Calculated properties

crystal & symmetry & functional & result \\
\hline
CrRhO$_3$ & R$\bar{3}$ & r2SCAN+U & largest atomic magnetic moment 2.40 μ_B; μ$_{0M}$ 0.00 T; magnetic energy difference ΔE = E$_{other}$ − E$_{FM}$ (lowest-energy other order) -18 meV per magnetic atom \\
YPd$_2$Si & Pnma & GGA-PBEsol & magnetic moment per atom 0.00 μB per atom \\